DFT results

| crystal | theory | remark | result |
|---|---|---|---|
| I-42m Cu2WS4(001) on Cmc21 Bi2SiO5(100) | r2SCAN+rVV10 | - | work of interfacial separation 0.358 J/m2; minimum interfacial distance 3.04 angstrom; interface dipole Δ -0.671 eV |
| Lu<sub>2</sub>O<sub>3</sub>(110) covered by Cr(110) | r2SCAN+rVV10 | this method failed a lab check: work of separation | work of interfacial separation 1.59 J/m2 |
| C2/m Ni3Sn4(001) on P42/nmc ZrO2(100) | r2SCAN+rVV10 | this method failed a lab check: work of separation | work of interfacial separation 0.868 J/m2 |
| BaSe<sub>3</sub>(001) covered by CaO(100) | r2SCAN+rVV10 | - | work of interfacial separation 0.332 J/m2; minimum interfacial distance 3.07 angstrom; interface dipole Δ -0.693 eV |
| CdCN<sub>2</sub>(01-12) covered by LaN(100) | r2SCAN+rVV10 | - | work of interfacial separation 0.748 J/m2; minimum interfacial distance 2.33 angstrom; interface dipole Δ -0.818 eV |
| SrTe(100) covered by V<sub>2</sub>C(111) | r2SCAN+rVV10 | this method failed a lab check: work of separation | work of interfacial separation 1.25 J/m2 |
| P4/nmm HfSiS(001) on I4mm BaSrTi2O6(110) [perovskite (100)] | r2SCAN+rVV10 | this method failed a lab check: work of separation | work of interfacial separation 0.441 J/m2 |
| GdScO<sub>3</sub>(100) covered by Ti<sub>2</sub>GaN(0001) | r2SCAN+rVV10 | this method failed a lab check: work of separation | work of interfacial separation 2.36 J/m2 |
| tetragonal HfO<sub>2</sub>(100) covered by CoPt(100) | r2SCAN+rVV10 | this method failed a lab check: work of separation | work of interfacial separation 2.19 J/m2 |
| LaOS(201) covered by ThOSe(001) | r2SCAN+rVV10 | - | work of interfacial separation 0.885 J/m2; minimum interfacial distance 2.22 angstrom; interface dipole Δ 1.68 eV |
| BaAgSb(11-20) covered by Nb(111), coincidence cell 3 | r2SCAN+rVV10 | this method failed a lab check: work of separation | work of interfacial separation 2.11 J/m2 |
| ZrSe<sub>2</sub>(0001) covered by RbTmS<sub>2</sub>(10-14), coincidence cell 2 | r2SCAN+rVV10 | - | work of interfacial separation 0.305 J/m2; minimum interfacial distance 3.21 angstrom; interface dipole Δ -0.628 eV |